Calculated properties

At the HSE level, orthorhombic Pd6Au5Al (space group Immm) shows an electronic density of states near the Fermi level (within about 0.4 eV) of 0.223 states/eV per atom.

According to HSE, monoclinic Ru2Ni6InSi15 (space group Cm) has an electronic density of states near the Fermi level (within about 0.4 eV) of 0.190 states/eV per atom.

At the r²SCAN level, monoclinic Ba3Pd2Cu2 (space group C2/m) shows an electronic density of states near the Fermi level (within about 0.2 eV) of 0.360 states/eV per atom.

According to SOGGA, tetragonal Rh2PdZn3 (1 0 1) (space group P4/mmm) (11.3 Å thick layer) (remark: doubtful: it includes the strain energy of another functional's geometry) has a surface energy per unit area of 2.25 J m⁻².